Formula  Symmetry  Case  Functional  Remark  Result
MoP  P6̄m2  V_P–Cl complex, Cl coordinated by 6 Mo and 2 P  RPBE on rescaled r2SCAN geometries  not checked against measurements  interstitial Cl–vacancy binding energy without zero-point correction (positive = attractive) 5.94 eV; zero-point-corrected vacancy binding energy E_bind of interstitial Cl (ZPE from r2SCAN, positive when binding is favorable) 5.97 eV
W  Pm-3n  Cl trapped at a vacancy, the lowest of the inequivalent W sites, Cl next to 8 W  r2SCAN  not checked against measurements  interstitial Cl–vacancy binding energy without zero-point correction (positive = attractive) 5.57 eV; vacancy trapping energy of interstitial chlorine with zero-point correction (positive when trapping is favorable) 5.61 eV
HfN  Fm3̄m  V_N–Cl complex, Cl coordinated by 6 Hf and 12 N  PBEsol on rescaled r2SCAN geometries  not checked against measurements; the small cell strains the interstitial, raising its energy  interstitial Cl–vacancy binding energy without zero-point correction (positive = attractive) 5.70 eV; zero-point-corrected vacancy binding energy E_bind of interstitial Cl (ZPE from r2SCAN, positive when binding is favorable) 5.70 eV
TiC  Fm3̄m  V_C–Cl complex, Cl coordinated by 6 Ti and 12 C  r2SCAN  not checked against measurements; the lowest interstitial has a host atom off its site, which may take a high barrier to reach  interstitial Cl–vacancy binding energy without zero-point correction (positive = attractive) 4.18 eV; vacancy trapping energy of interstitial chlorine with zero-point correction (positive when trapping is favorable) 4.18 eV